Calculated properties

1. Nb3Al5As in C2: r²SCAN ⟨d_NN⟩ (Al site, 10-fold coordination) 2.819 angstrom